Calculated properties

At the DFT-r2SCAN level, a 2D slab of Ge2 Pt1 S3 Se3 (remark: doubtful) shows an electron affinity of 5.01 eV.
At the DFT-PBE level, a 2D slab of GeS (germanium monosulfide) (lattice fixed to that of GeSe) shows an electron affinity of 3.53 eV.